Calculated properties

According to r²SCAN+D4, a sheet of SbSeCl (R-3m) (5 layers) has an electron effective mass of 0.20 m_e.

According to LDA, MgZnGaPN4 (Pc, no. 7) has an electron effective mass of 0.33 m_e.

According to LAK, Zn4HfSn3O12 (P-1, no. 2) has an electron effective mass of 0.26 m_e.

At the rVV10 level, B7N4P3 (Cm) shows an electron effective mass of 0.47 m_e.

At the revTPSS level, TiSnO4 (I41md, no. 109) shows an electron effective mass of 0.96 m_e.

At the PBEsol level, Na3Cu3P2Se8 (P1, no. 1) shows an electron effective mass of 0.18 m_e.

At the r²SCAN+D3(BJ)-ATM level, KLiZnTe2 (I-4m2, no. 119) shows an electron effective mass of 0.20 m_e.

At the TM level, K3YCl6 (R-3, no. 148) shows an electron effective mass of 0.59 m_e.